DFT results

vdW-DF-cx predicts that trigonal V6CN2 in P312, trigonal has a mean density of states in a window of roughly ±0.2 eV centred on EF of 0.500 states/eV per atom.
PBEsol gives FeN in Fm-3m (remark: not the ground state) a mean density of states in a window of roughly ±0.2 eV centred on EF of 1.264 states/eV per atom, an average Fermi velocity of 2.948 10⁵ m/s and a spin polarisation of the electronic states near the Fermi level of -48.80 %.
PBE predicts that hexagonal TiC in P63/mmc, hexagonal (+2% biaxial strain in the (10-10) plane) has a mean density of states in a window of roughly ±0.2 eV centred on EF of 0.116 states/eV per atom.
PBEsol predicts that ThPd2Si2 in I4/mmm (+0.8% biaxial strain in the (001) plane) has a mean density of states in a window of roughly ±0.2 eV centred on EF of 0.446 states/eV per atom, an E(ε) − E(0) of 1.487 meV per atom and a half-trace of the in-plane stress tensor (compression negative) of 1.561 GPa.
revPBE gives orthorhombic SbFeCTe in Pmn21, orthorhombic (on the lattice of RuFeCTe) a mean density of states in a window of roughly ±0.2 eV centred on EF of 0.460 states/eV per atom and a largest local spin magnetic moment μ_spin of 0.519 μ_B.
PBEsol gives rhombohedral ZrHfGeN in R3m, rhombohedral (on the lattice of ZrHfSiN) a mean density of states in a window of roughly ±0.2 eV centred on EF of 0.407 states/eV per atom and an average Fermi velocity of 6.121 10⁵ m/s.
PBEsol gives cubic BaSrTiNbO6 in F-43m, cubic (on the lattice of BaSrHfNbO6) a mean density of states in a window of roughly ±0.2 eV centred on EF of 0.223 states/eV per atom.
SCAN gives tetragonal Mn6ZnSnC2 in P4/mmm, tetragonal a mean density of states in a window of roughly ±0.2 eV centred on EF of 0.672 states/eV per atom, a spin polarisation of the electronic states near the Fermi level of -25.84 % and a largest local spin magnetic moment μ_spin of 2.922 μ_B.
revPBE predicts that B1 HfN (at 10 GPa) has a mean density of states in a window of roughly ±0.2 eV centred on EF of 0.301 states/eV per atom and an average Fermi velocity of 10.96 10⁵ m/s.
revPBE gives orthorhombic Au6InSn in Pmm2, orthorhombic (on the lattice of Cu6InSn) (remark: doubtful) a mean density of states in a window of roughly ±0.2 eV centred on EF of 0.309 states/eV per atom.
PBE predicts that cubic K2PbCuCl6 in Fm-3m, cubic (remark: doubtful) has a mean density of states in a window of roughly ±0.2 eV centred on EF of 0.195 states/eV per atom.
revPBE gives orthorhombic ZrNbSi4 in Amm2, orthorhombic a mean density of states in a window of roughly ±0.2 eV centred on EF of 0.472 states/eV per atom.
PBEsol gives tetragonal VO2 in P42/mnm, tetragonal (on the lattice of NbO2) a mean density of states in a window of roughly ±0.2 eV centred on EF of 0.666 states/eV per atom, a spin polarisation of the electronic states near the Fermi level of 98.60 % and a largest local spin magnetic moment μ_spin of 1.092 μ_B.
WC predicts that orthorhombic HfTiN2 in Pmmn, orthorhombic has a mean density of states in a window of roughly ±0.2 eV centred on EF of 0.370 states/eV per atom.
PBE+rVV10L gives tetragonal Hf4CAs4 in I4/mmm, tetragonal (remark: doubtful) a mean density of states in a window of roughly ±0.2 eV centred on EF of 0.205 states/eV per atom.
PW91 gives B2 ScCd in Pm-3m (at 1 GPa) a mean density of states in a window of roughly ±0.2 eV centred on EF of 1.066 states/eV per atom and an average Fermi velocity of 3.275 10⁵ m/s.